r2SCAN-D4//ωB97X-D3(BJ) run on the gas-phase dissociation Nb(NtBu)Cl2 → Nb(NtBu)Cl + Cl (remark: not checked against measurements) finished: D_0 = 4.98 eV
CCSD(T)//ωB97X-D3(BJ) run on the gas-phase dissociation CH3CHF → CH3CH + F, parent molecule: 1-fluoroethyl radical (remark: not checked against measurements; a ground state's spin is unsure) finished: D_0 = 5.16 eV
r2SCAN-D4//ωB97X-D3(BJ) run on gas-phase dedimerization of (NbCl₅)2 to 2 NbCl₅ (remark: not checked against measurements) finished: D_0 = 0.47 eV
r2SCAN-D4//ωB97X-D3(BJ) run on gas-phase dissociation CuH(acac) → CuH + acac, acac: acetylacetonato (remark: not checked against measurements) finished: D_0 = 2.93 eV
PBE0-D3(BJ)//ωB97X-D3(BJ) run on dissociation of gaseous Co(CO) into Co and CO (remark: not checked against measurements) finished: D_0 = 1.08 eV
r2SCAN-D4//ωB97X-D3(BJ) run on gas-phase IrHCl₃ fragmenting into IrHCl₂ and atomic chlorine (remark: not checked against measurements) finished: D_0 = 2.56 eV
PBE0-D3(BJ)//ωB97X-D3(BJ) run on unimolecular gas-phase decomposition of Re(OH)₄ to Re(OH)₃ + OH (remark: not checked against measurements) finished: D_0 = 3.28 eV
CCSD(T)//ωB97X-D3(BJ) run on gas-phase dissociation Ni(OMe)2 → Ni(OMe) + OCH3 (remark: not checked against measurements; spin-contaminated) finished: D_0 = 3.93 eV
ωB97M-V//ωB97X-D3(BJ) run on dissociation of gaseous Hf(OH) into Hf and OH (remark: not checked against measurements; an atom's spin-orbit lowering may be too small) finished: D_0 = 5.64 eV
B2GP-PLYP-D3(BJ)//ωB97X-D3(BJ) run on gas-phase dissociation Rh(NMe2)2 → Rh(NMe2) + NMe2 (remark: not checked against measurements) finished: D_0 = 2.89 eV
ωB97M-V//ωB97X-D3(BJ) run on gas-phase dissociation BMeCl → BCl + CH3 (remark: not checked against measurements) finished: D_0 = 2.70 eV
CCSD(T)//ωB97X-D3(BJ) run on gas-phase AlHCl fragmenting into AlCl and atomic hydrogen (remark: not checked against measurements) finished: D_0 = 1.48 eV
ωB97M-V//ωB97X-D3(BJ) run on gas-phase dissociation ZnMe2(NHMe2) → ZnMe(NHMe2) + CH3 (remark: not checked against measurements) finished: D_0 = 3.20 eV
CCSD(T)//ωB97X-D3(BJ) run on the gas-phase dissociation ScH(vinyl)2 → ScH(vinyl) + C2H3 (remark: not checked against measurements) finished: D_0 = 3.72 eV
PBE0-D3(BJ)//ωB97X-D3(BJ) run on the gas-phase dissociation TeO2(OH) → TeO(OH) + O (remark: not checked against measurements) finished: D_0 = 2.50 eV
PBE0-D3(BJ)//ωB97X-D3(BJ) run on loss of the allyl radical from gaseous Mg(C3H5) (remark: not checked against measurements) finished: D_0 = 0.64 eV
B2GP-PLYP-D3(BJ)//ωB97X-D3(BJ) run on gas-phase TeOBr₂ fragmenting into TeBr₂ and atomic oxygen (remark: not checked against measurements) finished: D_0 = 3.57 eV
B2GP-PLYP-D3(BJ)//ωB97X-D3(BJ) run on gas-phase dissociation Zn(OH)(acac) → Zn(acac) + OH, acac: acetylacetonato (remark: not checked against measurements) finished: D_0 = 4.19 eV
r2SCAN-D4//ωB97X-D3(BJ) run on gas-phase dissociation AsCl2(NHMe) → AsCl2 + NHMe (remark: not checked against measurements) finished: D_0 = 2.57 eV
ωB97M-V//ωB97X-D3(BJ) run on gas-phase PFBr₂ fragmenting into PFBr and atomic bromine (remark: not checked against measurements) finished: D_0 = 2.74 eV
r2SCAN-D4//ωB97X-D3(BJ) run on dissociation of gaseous In(CF₃) into In and CF₃ (remark: not checked against measurements) finished: D_0 = 2.25 eV
ωB97M-V//ωB97X-D3(BJ) run on reaction CrCl(g) → Cr(g) + Cl(g) (remark: not checked against measurements) finished: D_0 = 3.92 eV
B2GP-PLYP-D3(BJ)//ωB97X-D3(BJ) run on gas-phase dissociation InMe3(OH2) → InMe3 + H2O (remark: not checked against measurements) finished: D_0 = 0.38 eV
B2GP-PLYP-D3(BJ)//ωB97X-D3(BJ) run on gas-phase RhH₃ fragmenting into RhH₂ and atomic hydrogen (remark: not checked against measurements) finished: D_0 = 2.87 eV
PBE0-D3(BJ)//ωB97X-D3(BJ) run on the gas-phase dissociation Ta(NtBu) → Ta + NtBu (remark: not checked against measurements; an atom's spin-orbit lowering may be too small) finished: D_0 = 5.68 eV
B2GP-PLYP-D3(BJ)//ωB97X-D3(BJ) run on gas-phase dissociation Fe(dmbd)(CO)2 → Fe(CO)2 + dmbd, dmbd: 2,3-dimethylbutadiene (remark: not checked against measurements; a ground state's spin is unsure; spin-contaminated) finished: D_0 = 1.55 eV
PBE0-D3(BJ)//ωB97X-D3(BJ) run on gas-phase TiCl₃(NSi₂H₆) fragmenting into TiCl₂(NSi₂H₆) and atomic chlorine (remark: not checked against measurements) finished: D_0 = 4.02 eV
r2SCAN-D4//ωB97X-D3(BJ) run on gas-phase GeCl₃I fragmenting into GeCl₃ and atomic iodine (remark: not checked against measurements) finished: D_0 = 2.43 eV
ωB97M-V//ωB97X-D3(BJ) run on gas-phase AlF₂ fragmenting into AlF and atomic fluorine (remark: not checked against measurements) finished: D_0 = 4.30 eV
r2SCAN-D4//ωB97X-D3(BJ) run on gas-phase CoCl₃ fragmenting into CoCl₂ and atomic chlorine (remark: not checked against measurements) finished: D_0 = 2.53 eV
PBE0-D3(BJ)//ωB97X-D3(BJ) run on gas-phase dissociation InMe2(NHtBu) → InMe2 + NHtBu (remark: not checked against measurements) finished: D_0 = 2.86 eV
B2GP-PLYP-D3(BJ)//ωB97X-D3(BJ) run on gas-phase RhCl₂Br fragmenting into RhClBr and atomic chlorine (remark: not checked against measurements; a ground state's spin is unsure) finished: D_0 = 2.38 eV